Q: What does SCAN give for rhombohedral GeSi4C5 (R3m, #160) (constrained to the PbSi4C5 lattice)?
A: The calculated bandgap is 1.6 eV.